When Cr_Cd in Mg3CdTe4 (P-43m, no. 215) (an ordered alloy) is calculated with r2SCAN+rVV10 with HSE06 band edges (remark: this method missed its lab check on levels), the ZPL energy for hole capture by the -1 charge state is 1.85 eV, the reorganization energy for hole capture by the q = -1 defect is 0.22 eV, the mean phonon energy ħω for hole capture at q = -1 is 25 meV, the lower-bound Huang-Rhys factor for capture of a hole by the defect with charge -1 is 8.8, the classical NMP hole-capture barrier (initial charge state -1) is 2.97 eV and the photoluminescence linewidth at 300 K for recombination of a valence-band hole with the defect in charge state -1 is 0.26 eV.

We ran r2SCAN+rVV10 with HSE06 band edges on I_Se in cristobalite-like GeSe2 (I-42d, no. 122) (remark: this method missed its lab check on levels) and found that its ZPL energy for hole capture by the -1 charge state is 1.31 eV, its reorganization energy for hole capture by the q = -1 defect is 0.39 eV and its photoluminescence linewidth at 300 K for recombination of a valence-band hole with the defect in charge state -1 is 0.34 eV.